Simulation summary

crystal & case & method & remark & result \\
\hline
added magnesium atom in amorphous SiOₓ at x = 1.5 & q = 0 e, averaged over the simulation cells & r²SCAN & the glass is a bond-switching model & net spin moment at the start of migration 0 μ_B; Mg nearest-neighbor distance before migration 1.90 Å; E_strain(IS) of the amorphous host, migration 6.59 eV \\
SiO2/Si(001) interface & Si dangling bond (backed by three Si, a model of the Pb1 centre) with N in place of the Si near the interface, distance from interface 2 into the Si: 0.7 Å & HSE06 & one site in one model & M_tot (spin) for charge state -2 0.00 μ_B; length of the shortest bond formed by the N atom, with Si, charge state -2 1.646 Å; IAO atomic charge of N for the defect in charge state -2 -1.16 e \\
Pb_S in free-standing monolayer 2H-WS2 & - & HSE06 & such sites, shapes and spins missed their lab check & net spin magnetic moment (q = +2) 0.0 μ_B; Pb–W bond length to the nearest neighbor (q = +2) 3.25 Å; atomic charge of Pb by Bader partitioning, total charge +2 0.93 e; net spin magnetic moment (q = +1) 1 μ_B; Pb–W bond length to the nearest neighbor (q = +1) 3.16 Å; atomic charge of Pb by Bader partitioning, total charge +1 0.76 e \\
substitutional zinc (Zn_Al) near the interface in an amorphous Al2O3-on-InGaZnO4 stack, both layers amorphous & site in the amorphous Al2O3 film, 1.6 Å off interface 1, CN = 4 (O) & HSE06 & one site in one model & M_tot (spin) for charge state -1 0.00 μ_B; length of the shortest bond formed by the Zn atom, with O, charge state -1 1.871 Å; IAO atomic charge of Zn for the defect in charge state -1 1.56 e \\
one NO molecule on a defect-free, unsupported hexagonal SiO2 bilayer membrane & in its physisorption well on the way out & HSE06-D3(BJ) on r²SCAN+rVV10 geometries & - & total m_spin 1 μ_B; calculated Γ-point band gap (84-atom sheet supercell) 2.84 eV \\
Si dangling bond (backed by two Ge and one O) with added O near the interface of HfO2/SiO2 on Si0.75Ge0.25(001) strained to Si & Si0.75Ge0.25 side of interface 4, the lower (001) face of Si0.75Ge0.25 against SiO2, 0.4 Å in & HSE06 & one site in one model & M_tot (spin) for charge state +1 0.00 μ_B; length of the shortest bond formed by the O atom, with Si, charge state +1 1.526 Å; IAO atomic charge of O for the defect in charge state +1 -0.90 e \\
oxygen vacancy (V_O) close to the interface between amorphous SiO2 and amorphous InGaZnO4 (model 2) & site in the amorphous SiO2 film, 5.7 Å off interface 2, CN = 2 (Si) & HSE06 & one site in one model & M_tot (spin) for charge state 0 0.00 μ_B; shortest distance between Si atoms on opposite sides of the vacancy, charge state 0 2.41 Å \\
an O vacancy near the interface of Al2O3 on Al0.25Ga0.75N(0001) & 4.7 Å into the amorphous Al2O3 from interface 2, the N face, (000-1), of Al0.25Ga0.75N against Al2O3, at a site bonded to 3 Al & HSE06 & one site in one model & M_tot (spin) for charge state 0 0.00 μ_B; shortest distance between Al atoms on opposite sides of the vacancy, charge state 0 2.85 Å \\
near-interfacial V_O defect containing 2 added H atoms, a-HfO2 on a-InGaZn4O7 & depth in a-HfO2 = 1.0 Å, relative to interface 1 & HSE06 & one site in one model & M_tot (spin) for charge state 0 0.00 μ_B \\
O-deficient site (V_O) with added N close to the a-Al2O3/a-InGaZn4O7 interface & depth in a-InGaZn4O7 = 1.0 Å, relative to interface 1 & HSE06 & one site in one model & M_tot (spin) for charge state +1 0.00 μ_B; length of the shortest bond formed by the N atom, with O, charge state +1 1.422 Å; IAO atomic charge of N for the defect in charge state +1 -0.65 e \\
H interstitial near the interfaces of ZrO2 on SiO2 on Si(001) & upper (001) Si/SiO2 face, interface 1, 6.5 Å into Si, bonded to 2 Si (charge +1) or 1 Si (charge -1) & HSE06 & one site in one model; its depth differs with its charge & M_tot (spin) for charge state +1 0.00 μ_B; length of the shortest bond formed by the H atom, with Si, charge state +1 1.596 Å; IAO atomic charge of H for the defect in charge state +1 -0.13 e \\
hydrogen interstitial near the heterointerface of an amorphous HfO2 film on amorphous In2O3 & 0.9 Å deep in the amorphous HfO2 measured from interface #2, number of bonds: 1 to O for charge +1 e, 2 to In for charge -1 e & HSE06 & one site in one model & M_tot (spin) for charge state +1 0.00 μ_B; length of the shortest bond formed by the H atom, with O, charge state +1 1.024 Å; IAO atomic charge of H for the defect in charge state +1 0.36 e \\